DFT results

Compound & Symmetry & System & Method & Remark & Mean phonon-defect scattering rate at 2 THz (force-constant perturbation only) [ns⁻¹] & Mean phonon-defect scattering rate at 3 THz (force-constant perturbation only) [ns⁻¹] & Mean phonon-defect scattering rate at 4 THz (force-constant perturbation only) [ns⁻¹] & Mean phonon-defect scattering rate at 6 THz (force-constant perturbation only) [ns⁻¹] & Mean phonon-defect scattering rate at 8 THz (force-constant perturbation only) [ns⁻¹] & Mean phonon-defect scattering rate at 12 THz (force-constant perturbation only) [ns⁻¹] \\
\hline
4H-SiC & No. 186 & Br replacing C (BrC), 4H polytype, hexagonal (h) C site, charge +3, no free-carrier scattering, 1e20 defects/cm³ & HSE06 (partly with r²SCAN force constants) + T-matrix and Boltzmann transport & the same calculation in r2SCAN missed its lab check on dopants that give free carriers; the defect's scattering is probably a little low; from a small supercell, whose images affect the defect strongly & 0.13 & 0.68 & 2.4 & 25 & 170 & 94 \\